First-principles data

## the gas-phase insertion AlH(CH3)2 + SiF2 → AlH(SiF2CH3)(CH3)
collision theory for hard spheres 5 Å across results
remark: not checked against measurements; no saddle was found, and the real rate may be far lower; one step's saddle wasn't found in DFT; may be far slower at low pressure
upper limit to log₁₀ k at 100 °C (high-pressure limit, k in cm³ molecule⁻¹ s⁻¹): -9.4
upper limit to log₁₀ k at 200 °C (high-pressure limit, k in cm³ molecule⁻¹ s⁻¹): -9.3
upper limit to log₁₀ k at 300 °C (high-pressure limit, k in cm³ molecule⁻¹ s⁻¹): -9.3
upper limit to log₁₀ k at 400 °C (high-pressure limit, k in cm³ molecule⁻¹ s⁻¹): -9.3

## gas-phase silyl group transfer between ScCl₃ and SiHCl₃ producing Sc(SiCl₃)Cl₂ and HCl
collision-limit rate theory on PW6B95-D3(BJ)//ωB97X-D3(BJ) results
remark: not checked against measurements; no saddle was found, and the real rate may be far lower; a second search found a slower path, over a saddle
upper limit to log₁₀ k at 100 °C (high-pressure limit, k in cm³ molecule⁻¹ s⁻¹): -29.5
upper limit to log₁₀ k at 200 °C (high-pressure limit, k in cm³ molecule⁻¹ s⁻¹): -25.4
upper limit to log₁₀ k at 300 °C (high-pressure limit, k in cm³ molecule⁻¹ s⁻¹): -22.7
upper limit to log₁₀ k at 400 °C (high-pressure limit, k in cm³ molecule⁻¹ s⁻¹): -20.8

## the gas-phase oxidative addition Pt(CH3)2 + SiH2Cl2 → PtH(SiHCl2)(CH3)2
collision-limit rate theory on r²SCAN-D4//ωB97X-D3(BJ) results
remark: the same calculation in ωB97M-V missed its lab check on rates; no saddle was found, and the real rate may be far lower; a species has a lower, rearranged form; may be far slower at low pressure; the bond is only partly broken in the product
upper limit to log₁₀ k at 100 °C (high-pressure limit, k in cm³ molecule⁻¹ s⁻¹): -9.6
upper limit to log₁₀ k at 200 °C (high-pressure limit, k in cm³ molecule⁻¹ s⁻¹): -9.5
upper limit to log₁₀ k at 300 °C (high-pressure limit, k in cm³ molecule⁻¹ s⁻¹): -9.5
upper limit to log₁₀ k at 400 °C (high-pressure limit, k in cm³ molecule⁻¹ s⁻¹): -9.4

## the gas-phase oxidative addition RhH(CO)3 + SiH4 → RhH2(SiH3)(CO)3
collision-limit rate theory on r²SCAN-D4//ωB97X-D3(BJ) results
remark: the same calculation in ωB97M-V missed its lab check on rates; no saddle was found, and the real rate may be far lower; may be far slower at low pressure
upper limit to log₁₀ k at 100 °C (high-pressure limit, k in cm³ molecule⁻¹ s⁻¹): -9.4
upper limit to log₁₀ k at 200 °C (high-pressure limit, k in cm³ molecule⁻¹ s⁻¹): -9.3
upper limit to log₁₀ k at 300 °C (high-pressure limit, k in cm³ molecule⁻¹ s⁻¹): -9.3
upper limit to log₁₀ k at 400 °C (high-pressure limit, k in cm³ molecule⁻¹ s⁻¹): -9.3

## gas-phase oxidative addition Ir(C2H4)Cp + HI → IrH(C2H4)CpI
collision theory for hard spheres 5 Å across results
remark: not checked against measurements; no saddle was found, and the real rate may be far lower; may be far slower at low pressure
upper limit to log₁₀ k at 100 °C (high-pressure limit, k in cm³ molecule⁻¹ s⁻¹): -9.6
upper limit to log₁₀ k at 200 °C (high-pressure limit, k in cm³ molecule⁻¹ s⁻¹): -9.6
upper limit to log₁₀ k at 300 °C (high-pressure limit, k in cm³ molecule⁻¹ s⁻¹): -9.5
upper limit to log₁₀ k at 400 °C (high-pressure limit, k in cm³ molecule⁻¹ s⁻¹): -9.5

## the gas-phase oxidative addition Pt(CH3)2 + HI → PtH(CH3)2I
collision theory for hard spheres 5 Å across results
remark: not checked against measurements; no saddle was found, and the real rate may be far lower; may be far slower at low pressure
upper limit to log₁₀ k at 100 °C (high-pressure limit, k in cm³ molecule⁻¹ s⁻¹): -9.6
upper limit to log₁₀ k at 200 °C (high-pressure limit, k in cm³ molecule⁻¹ s⁻¹): -9.6
upper limit to log₁₀ k at 300 °C (high-pressure limit, k in cm³ molecule⁻¹ s⁻¹): -9.5
upper limit to log₁₀ k at 400 °C (high-pressure limit, k in cm³ molecule⁻¹ s⁻¹): -9.5

## the gas-phase ligand exchange CuI + AlH3 → CuH + AlH2I
collision-limit rate theory on PBE0-D3(BJ)//ωB97X-D3(BJ) results
remark: not checked against measurements; no saddle was found, and the real rate may be far lower; the pair may be trapped as a complex
upper limit to log₁₀ k at 100 °C (high-pressure limit, k in cm³ molecule⁻¹ s⁻¹): -10.6
upper limit to log₁₀ k at 200 °C (high-pressure limit, k in cm³ molecule⁻¹ s⁻¹): -10.2
upper limit to log₁₀ k at 300 °C (high-pressure limit, k in cm³ molecule⁻¹ s⁻¹): -10.0
upper limit to log₁₀ k at 400 °C (high-pressure limit, k in cm³ molecule⁻¹ s⁻¹): -9.9

## gas-phase oxidative addition Ru(cymene) + H2 → RuH2(cymene), cymene: p-cymene
collision theory for hard spheres 5 Å across results
remark: not checked against measurements; no saddle was found, and the real rate may be far lower; needs a change of spin, so may be far slower; may be far slower at low pressure
log10 k (upper bound, k in cm³ molecule⁻¹ s⁻¹, singlet path, high-pressure limit, 100 °C): -8.8
log10 k (upper bound, k in cm³ molecule⁻¹ s⁻¹, singlet path, high-pressure limit, 200 °C): -8.8
log10 k (upper bound, k in cm³ molecule⁻¹ s⁻¹, singlet path, high-pressure limit, 300 °C): -8.7
log10 k (upper bound, k in cm³ molecule⁻¹ s⁻¹, singlet path, high-pressure limit, 400 °C): -8.7